DFT results

Calculations on Ru on Ir's site in Ir in Fm-3m with r2SCAN + defect scattering theory (remark: spin-orbit coupling would change it) yield a residual resistivity in the dilute limit of 0.152 μΩ cm per at.%.

Calculations on an O atom (neighbours Ga at 1.84 Å (which has 4 O), Ga at 1.84 Å (3 O), Zn at 1.96 Å (4 O); 2.39 Å from the defect) at an O vacancy holding one H (charge -1; as H on metal; the missing O was bonded to 3 Ga; nearest metals Ga at 1.8 Å, Ga at 2.4 Å, Ga at 2.5 Å, Ga at 2.6 Å and Zn at 3.0 Å) in amorphous Ga-Zn oxide (Ga:Zn = 2:1) with LAK ΔSCF on r2SCAN geometries (remark: not checked against measurements; a learned potential made the glass; metals trap two of the electrons, and in HSE06 such forms are almost never as stable as charge +1; without the cell's charged background, about 0.2 eV higher per unit of positive charge) yield a core-level O 1s binding-energy shift (relative to its element's mean in the defect-free film) of -0.50 eV.

Calculations on 4H-SiC (P63mc) with In on 2.78% of the C sites (1.3×10²¹ cm⁻³) (periodic array of neutral dopants, site beside 4 Si (hexagonal), at the undoped r2SCAN lattice, site symmetry 3m, no spin-orbit coupling) with LAK on r2SCAN geometries (remark: not checked against measurements; another form is close in energy, and other methods may prefer it) yield a calculated mean energy of the second-lowest majority-spin impurity band in the gap (above the valence band edge) of 1.46 eV, a calculated bottom of the second-lowest majority-spin impurity band in the gap (above the valence band edge) of 1.31 eV, a calculated top of the second-lowest majority-spin impurity band in the gap (above the valence band edge) of 2.07 eV, a filling of the second-lowest majority-spin impurity band in the gap of 100 %, a share on In of the second-lowest majority-spin impurity band in the gap of 31 % and a share on In's neighbors of the second-lowest majority-spin impurity band in the gap of 26 %.

With r2SCAN+rVV10, we obtain for trimethyl(pyrrolidino)silane adsorbed on TiN(111), with a full layer of NH in the places of the next N (adsorbed as the whole molecule, 1.08 per square nanometre) (remark: an idealized termination) a deformation energy of the surface of 0.03 eV, a deformation energy of the adsorbate of 0.01 eV, an interaction energy of the deformed adsorbate and surface of -0.78 eV and a nonlocal dispersion term of the adsorption energy of -0.58 eV.

With optB88-vdW//r2SCAN+rVV10, we obtain for the reaction Mo(CO)6 → Mo(CO)5* + CO* at a full inhibitor layer of (dimethylamino)trimethylsilane (bound by SiMe3(NMe2) → SiC5H14N* + ½ H2; 2.0 per nm²), less one molecule per cell, on bare Mo(110) surface (supercell area of 1.54 nm²) (remark: not checked against measurements) a reaction energy (from the separated reactants to the adsorbed products) of -5.32 eV.

With r2SCAN+rVV10, we obtain for a free-standing (100) film of 6 cation layers cut from rutile (P42/mnm) SnO2 (2×1 cell, with 2 HCl taken up on each face per 30 Å² cell) (remark: the same calculation in HSE06 missed its lab check; sensitive to the arrangement of H; the k-mesh can miss a band edge) an ionisation energy (from the bulk band edge, mean of both faces) of 8.34 eV.

With ωB97M-V/SMD//B3LYP-D4, we obtain for the second transition state in the aqueous cleavage of the Si-O bond of SiF3-OAs(OH)2 (a cluster model of arsenic-doped oxide) by HF (3 further explicit waters, etchant at 1 mol/L, associative path; at this point: Si-O forms) a Si-O Wiberg bond order (bond to the leaving group) of 0.62, an intrinsic atomic orbital charge on the central Si of 2.02 e, an intrinsic atomic orbital charge on the leaving O of -0.91 e and a Si-O Wiberg bond order (forming bond) of 0.08.

Calculations on the aqueous oxidation of the Si-H bond of Si(SiH3)(NH2)(OH)-H (a cluster model of silicon with nitrogen) by HO2⁻ (3 additional explicit water molecules, 1 M etchant, stepwise oxidation) with ωB97M-V/SMD//B3LYP-D4 (remark: this method missed its lab check) yield an electronic energy of the reactant complex relative to the separated reactants of -60.2 kJ/mol, an electronic energy of the first transition state relative to the separated reactants (Si-O forms) of -43.7 kJ/mol, an electronic energy of the intermediate relative to the separated reactants (adduct) of -67.1 kJ/mol and an electronic energy of the product complex relative to the separated reactants of -511.9 kJ/mol.

With PBEsol, we obtain for zinc-blende indium arsenide in F-43m (remark: the host's gap nearly or wholly closes in this functional) a stretching force constant between In and As (the 4 nearest As) of 5.2 eV/Å².

Calculations on tetragonal (P42/nmc) ZrO2 with Gd on 6.25% of the cation sites and compensating vacancies on 1.56% of the O sites (clamped to the polar phase's (111) plane at -3% biaxial strain, in its own lowest orientation, one quasi-random Zr30Gd2O63 cell) with r2SCAN+rVV10 (remark: the tetragonal cell is distorted, and is tetragonal only on average) yield a density of 6.140 g/cm³ and an effective polar phonon frequency of 279 cm-1.

Calculations on nickel at an interstitial site in ferroelectric lithium niobate (at the chemical-potential limit giving the lowest formation energy, Δμ(Ni) = 0 eV (elemental reference)) with r2SCAN with HSE06 band edges (remark: a lower state may be missing; not checked against measurements) yield a formation energy with Fermi level at valence band top (charge +4) of -9.29 eV, a formation energy with Fermi level at valence band top (charge +3) of -7.35 eV, a formation energy with Fermi level at valence band top (charge +2) of -5.41 eV, a formation energy with Fermi level at valence band top (charge +1) of -1.30 eV, a formation energy with Fermi level at valence band top (charge 0) of 2.80 eV and a formation energy with Fermi level in mid gap of -0.38 eV.

Calculations on the dipolar dissociation (DD) channel e⁻ + CHF2CF2 → F⁻ + [CHF2CF]⁺ + e⁻ (gas phase) (parent molecule: 1,1,2,2-tetrafluoroethyl radical) with CCSD(T)//ωB97X-D3(BJ) (remark: not checked against measurements) yield a thermochemical threshold energy at 0 K of 11.45 eV.

With DD-PBE0, we obtain for interstitial H in amorphous In-Zn oxide (In:Zn = 1:3) (mean over sites, Fermi level at the conduction band minimum, against ½H2) (remark: a learned potential made the glass; not checked against measurements; some of its traps are shallow in r2SCAN, and may ionise in a larger cell) a formation energy (charge -1) of 0.83 eV and a formation energy (charge -1, counting only the hydride at -1) of 1.04 eV.

Calculations on MeCHO adsorbed on Si(100)-(2×1), with one Cl on each dimer atom (adsorbed as the whole molecule, 0.85 per square nanometre) with r2SCAN+rVV10 (remark: at best metastable, as a reacted form is lower in r2SCAN+rVV10) yield a deformation energy of the surface of 0.00 eV, a deformation energy of the adsorbate of 0.00 eV, an interaction energy of the deformed adsorbate and surface of -0.22 eV and a nonlocal dispersion term of the adsorption energy of -0.12 eV.

Calculations on w-AlN:Gd with Gd at 8.33% of cation sites (ε = -3% (biaxial), (0001) film, Al44Gd4N48 SQS supercell, collective wurtzite-to-wurtzite inversion via the layered-hexagonal geometry) with HSE06 on r2SCAN+rVV10 geometries (remark: not checked against measurements) yield a switching barrier of 634.1 meV per formula unit.

Calculations on tetragonal (P4mm) KNbO3(001) sandwiched between IrO2-terminated SrIrO3(001) electrodes under short-circuit conditions (monodomain ferroelectric of 17 cation planes with KO terminations, cubic-perovskite-type SrIrO3 epitaxially strained to it, atomically sharp interfaces) with HSE06 band edges on the r2SCAN+rVV10 line-up (remark: this method missed its lab check; sensitive to spin) yield an electron barrier (interface that the polarization points away from) of 1.53 eV, an electron barrier (interface that the polarization points toward) of 0.64 eV, a hole barrier (interface that the polarization points away from) of 1.37 eV and a hole barrier (interface that the polarization points toward) of 2.26 eV.

Calculations on the gas-phase dissociative electron attachment e⁻ + Y(MeCp)3 → Y(MeCp)2 + MeCp⁻ with r2SCAN-D4//ωB97X-D3(BJ) (remark: not checked against measurements) yield a thermochemical threshold energy at 0 K of 2.27 eV.

Calculations on gaseous RuO (name: ruthenium monoxide) with ωB97M-V without VV10//ωB97X-D3(BJ) (remark: not checked against measurements) yield a mean static electronic polarizability of 7.04 Å³.

Calculations on the surface reaction CH2C_ads → CH2_ads + C_ads over Ru(0001) with harmonic transition-state theory on optB88-vdW//rev-vdW-DF2 (remark: the same calculation in rev-vdW-DF2 missed its lab check on barriers) yield a log10 of the forward rate constant in s⁻¹ (200 °C) of -2.2, a log10 of the forward rate constant in s⁻¹ (300 °C) of 0.5, a log10 of the forward rate constant in s⁻¹ (400 °C) of 2.4 and a log10 of the backward rate constant in s⁻¹ (300 °C, per site at unit coverages) of 2.1.

With a collision-limit estimate on PBE0-D3(BJ), we obtain for the gas-phase reaction La(iPr-fmd)3 → La(iPr-fmd)2 + iPr-fmd (iPr-fmd: N,N'-diisopropylformamidinato) (remark: not checked against measurements) a log10 of an upper bound on the high-pressure rate constant in s⁻¹ (200 °C) of -29.5, a log10 of an upper bound on the high-pressure rate constant in s⁻¹ (300 °C) of -20.5 and a log10 of an upper bound on the high-pressure rate constant in s⁻¹ (400 °C) of -14.1.

With r2SCAN with a full core hole, we obtain for an O atom (neighbours Zn at 1.88 Å (which has 2 O), Zn at 1.89 Å (4 O), In at 2.14 Å (5 O); 3.3 Å from the defect) at an O vacancy (charge 0; the missing O was bonded to 2 In, 1 Ga and 1 Zn; nearest metals Zn at 1.5 Å, Ga at 1.6 Å, In at 2.3 Å, In at 2.6 Å and Zn at 3.8 Å) in a-InGaZnO4 (low density, 5.53 g/cc) (remark: such values missed their lab check; a learned potential made the glass) a shift of the onset of the O K-edge absorption (relative to the same atom without the defect) of -0.20 eV and a shift of the centroid of the O K-edge absorption (relative to the same atom without the defect) of 0.01 eV.

Calculations on a free-standing 1.07 nm diameter [0001] nanowire of TaN in P-6m2 (24 atoms per repeat, as Ta12N12, 300 K, current along the wire) with PBEsol + non-self-consistent spin-orbit coupling on rescaled r2SCAN geometries (remark: not checked against measurements; functionals differ widely on its moments) yield a ballistic conductance of 9.29 G₀, a ballistic conductance per cross-sectional area of 0.810 ×10¹⁵ S/m², a ratio to the bulk's ballistic conductance per area of 54.5 and a ratio to the bulk's conductivity (at the same constant relaxation time) of 43.3.

Calculations on a single gas-phase pair of neutral Be and Pd atoms (state: lowest found, energy reference: free atoms) with scalar-relativistic PBE0 (remark: not checked against measurements) yield an interaction energy (1.5 Å apart) of -0.337 eV and an interaction energy (1.6 Å apart) of -1.381 eV.

With HSE06 on r2SCAN geometries, we obtain for Nb-doped β-Ga2O3 (C2/m, 8.33% of Ga sites substituted, 3.2×10²¹ cm⁻³) (periodic neutral impurity centers of C_1h symmetry, 6 O in the first coordination shell, pristine r2SCAN lattice vectors, non-SOC calculation) (remark: not checked against measurements) a calculated mean energy of the lowest majority-spin Nb d level in the gap (above the valence band edge) of 3.82 eV, a calculated bottom of the lowest majority-spin Nb d level in the gap (above the valence band edge) of 3.66 eV, a calculated top of the lowest majority-spin Nb d level in the gap (above the valence band edge) of 3.89 eV, a filling of the lowest majority-spin Nb d level in the gap of 100 % and a share on Nb of the lowest majority-spin Nb d level in the gap of 82 %.

Calculations on the reaction Al(hfac)* + Hhfac(g) → Al(hfac)2* + H* (on O) at a top Al atom (originally bonded to 3 O) on amorphous Al2O3 with an unpassivated surface (cell area 1.11 nm²) with rev-vdW-DF2//r2SCAN+rVV10 (remark: not checked against measurements; a state may be metastable; crowded by its periodic images; one patch of a glass that a learned potential made) yield a reaction energy of the ligand's uptake of -1.56 eV.

With r2SCAN+rVV10//rev-vdW-DF2, we obtain for the SiH2Br2 adsorbate on a Mo/Si-terminated (110) slab of tetragonal MoSi2 (remark: the same calculation in rev-vdW-DF2 missed its lab check; a pose with a barely broken bond is lower; some starts fell apart, so it may be short-lived) an adsorption energy (negative if bound) of -2.06 eV and a formation energy (against HBr(g), SiH4(g) and H2(g)) of -3.66 eV.

With r2SCAN, we obtain for a Zn atom (bonded to 4 O; 2.31 Å from the defect) at interstitial H (charge -1; as H on metal; nearest metals In at 1.7 Å, In at 2.2 Å, Zn at 2.3 Å, Zn at 3.4 Å and In at 3.5 Å) in amorphous indium gallium zinc oxide with an atomic ratio of In:Ga:Zn = 10:1:1 (remark: not checked against measurements; a learned potential made the glass; usually not the lowest form at this charge; includes a lasting rearrangement of the glass; without the cell's charged background, about 0.2 eV higher per unit of positive charge; with the core hole its sign may differ) an initial-state Zn 1s binding-energy shift (relative to its element's mean in the defect-free film) of -0.14 eV and an initial-state Zn 1s binding-energy shift (relative to the same atom without the defect) of 0.14 eV.

With LDA, we obtain for polar orthorhombic (Pca21) Hf0.5Zr0.5O2 with C on 6.25% of the cation sites (stress-free, one quasi-random Hf15Zr15C2O64 cell, uniform polarization reversal through the tetragonal structure) (remark: not checked against measurements; the tetragonal structure is distorted) a switching barrier of 137.6 meV per formula unit, an energy of the reversed state relative to the start, with the dopants left in place of -1.5 meV per formula unit and a spontaneous polarization (half the charge switched along c) of 52.4 μC/cm².

Calculations on a single gas-phase pair of neutral Be and Re atoms (lowest electronic state found, head-on collision, vs. center-of-mass energy) with scalar-relativistic MP2 (remark: not checked against measurements) yield a distance of closest approach (at 300 eV) of 0.580 Å, a distance of closest approach (at 1000 eV) of 0.3876 Å and a distance of closest approach (at 3000 eV) of 0.2481 Å.

Calculations on SiClBrI → SiBrI + Cl (gas phase) with PBE0-D3(BJ)//ωB97X-D3(BJ) (remark: not checked against measurements) yield a bond dissociation energy at 0 K of 3.05 eV.

Calculations on the first transition state in the aqueous cleavage of the Si-Si bond of Si(OH)3-SiH3 (a cluster model of silicon) by HF2⁻ (1 further explicit water, etchant at 1 mol/L, associative path; at this point: Si-F forms) with ωB97M-V/SMD//B3LYP-D4 yield a Si-Si Wiberg bond order (bond to the leaving group) of 0.89, an intrinsic atomic orbital charge on the central Si of 1.54 e, an intrinsic atomic orbital charge on the leaving Si of 0.30 e and a Si-F Wiberg bond order (forming bond) of 0.19.

Calculations on the aqueous cleavage of the Si-H bond of Si(OH)3-H by OH⁻ (3 further explicit waters, etchant at 1 mol/L, associative path) with DLPNO-CCSD(T)/CBS//B3LYP-D4 plus ωB97M-V/SMD solvation (remark: this method missed its lab check; the change with temperature is unreliable) yield a log10 of the Eyring rate per bond in s⁻¹ (80 °C, 1 mol/L of etchant) of 4.0.